DFT results

When an ordered monolayer of the thiol C18H38S (R-SH → RS* + ½ H2, R = octadecyl) on bare Cu(100) (5.26 molecules per nm², 2 per cell) is calculated with rev-vdW-DF2 (remark: this kind of calculation missed its lab check; without the metal adatoms that real thiolates bind; such changes were mostly too negative), the overlayer-induced change in work function ΔW is -1.83 eV.
We ran r²SCAN+rVV10 on rev-vdW-DF2 geometries on an ordered monolayer of the phosphonic acid C18H39O3P (R-PO(OH)2 → RPO3H* + ½ H2, R = octadecyl) on bare Au(111) (4.58 molecules per nm², 1 per cell) (remark: this kind of calculation missed its lab check; such changes were mostly too negative; without the herringbone reconstruction) and found that its overlayer-induced change in work function ΔW is -0.99 eV.
When an ordered monolayer of the alcohol C10H5F17O (R-OH → RO* + H*, R = 1H,1H,2H,2H-perfluorodecyl, H* on a surface anion) on bare Cu2O(111) surface (1.61 molecules per nm², 1 per cell) is calculated with BEEF-vdW on rev-vdW-DF2 geometries (remark: this kind of calculation missed its lab check; such changes were mostly too negative; a non-stoichiometric surface may be more stable; protons moved, so the layer isn't quite the equation's product; includes a rearrangement of the surface; the reference surface relaxed to a lower form), the vacuum level shift ΔE_vac on coating, excluding band bending is -1.00 eV.
When an ordered monolayer of the carboxylic acid C12H24O3 (R-COOH → RCOO* + ½ H2, R = 11-hydroxyundecyl) on bare Ru(0001) (5.29 molecules per nm², 1 per cell) is calculated with r²SCAN+rVV10 on rev-vdW-DF2 geometries (remark: this kind of calculation missed its lab check; such changes were mostly too negative), the overlayer-induced change in work function ΔW is -2.27 eV.
When an ordered monolayer of the silanetriol C8H20O3Si (O-H* + R-Si(OH)3 → O-Si(OH)2R* + H2O, R = octyl) on hydroxylated α-Al2O3(0001) slab with 15.3 bridging OH per nm² of surface (5.11 molecules per nm², 1 per cell) is calculated with BEEF-vdW on rev-vdW-DF2 geometries (remark: this kind of calculation missed its lab check; such changes were mostly too negative; the silanes aren't cross-linked), the vacuum level shift ΔE_vac on coating, excluding band bending is 1.01 eV.
When an ordered monolayer of the thiol C8H18S (R-SH → RS* + H*, R = octyl, H* on a surface anion) on bare monoclinic WO3(001) (3.69 molecules per nm², 2 per cell) is calculated with BEEF-vdW on rev-vdW-DF2 geometries (remark: this kind of calculation missed its lab check; such changes were mostly too negative; protons moved, so the layer isn't quite the equation's product), the vacuum level shift ΔE_vac on coating, excluding band bending is -1.84 eV.
When an ordered monolayer of the alkyne C14H26 (R-C≡CH → RCC* + ½ H2, R = dodecyl) on bare TiN(100) surface (3.2 molecules per nm², 2 per cell) is calculated with BEEF-vdW on rev-vdW-DF2 geometries (remark: this kind of calculation missed its lab check; such changes were mostly too negative), the overlayer-induced change in work function ΔW is 0.82 eV.
When an ordered monolayer of the phosphonic acid C12H27O3P (R-PO(OH)2 → RPO3H* + ½ H2, R = dodecyl) on bare Ir(111) surface (5.24 molecules per nm², 1 per cell) is calculated with r²SCAN+rVV10 on rev-vdW-DF2 geometries (remark: this kind of calculation missed its lab check; such changes were mostly too negative), the overlayer-induced change in work function ΔW is -2.76 eV.
When an ordered monolayer of the thiol C11H22S (R-SH → RS* + ½ H2, R = undec-10-enyl) on bare Mo(110) surface (4.77 molecules per nm², 1 per cell) is calculated with r²SCAN+rVV10 on rev-vdW-DF2 geometries (remark: this kind of calculation missed its lab check; such changes were mostly too negative), the overlayer-induced change in work function ΔW is -1.76 eV.
When an ordered monolayer of the aminosilane C12H29NSi (O-H* + R-SiMe2(NMe2) → O-SiMe2R* + HNMe2, R = octyl) on β-Si3N4(0001) with 6.0 OH and 6.0 NH per nm² (2 molecules per nm², 1 per cell) is calculated with optB88-vdW on rev-vdW-DF2 geometries (remark: this kind of calculation missed its lab check; such changes were mostly too negative), the vacuum level shift ΔE_vac on coating, excluding band bending is -1.09 eV.
When an ordered monolayer of the carboxylic acid C19H38O2 (R-COOH → RCOO* + ½ H2, R = octadecyl) on bare Ta(110) (5.21 molecules per nm², 2 per cell) is calculated with rev-vdW-DF2 (remark: this kind of calculation missed its lab check; such changes were mostly too negative; a carboxylate has bent over, and binds through its carbon too), the overlayer-induced change in work function ΔW is -1.58 eV.
When an ordered monolayer of the sulfonic acid C12H26O3S (R-SO3H → RSO3* + H*, R = dodecyl, H* on a surface anion) on ZrO2(-111) (monoclinic, clean surface) (4.51 molecules per nm², 2 per cell) is calculated with r²SCAN+rVV10 on rev-vdW-DF2 geometries (remark: this kind of calculation missed its lab check; such changes were mostly too negative), the vacuum level shift ΔE_vac on coating, excluding band bending is -0.35 eV.